First-principles data

Within DFT-r2SCAN, an interstitial hydrogen atom paired with a substitutional phosphorus atom on the molybdenum site in Mo in #229 (108-site cell, 2.08 Å separation, no common host neighbours, H with 3 Mo neighbours) is found to have a V$_{rel}$(pair) − ΣV_rel(isolated defects) of 0.8 Å^3, a largest shift in position of any host atom of 0.08 angstrom, a partial charge on hydrogen from Bader analysis of -0.44 e, a d$_{min}$(H-Mo) of 1.85 angstrom, a partial charge on phosphorus from Bader analysis of -0.91 e and a d$_{min}$(P-Mo) of 2.49 angstrom.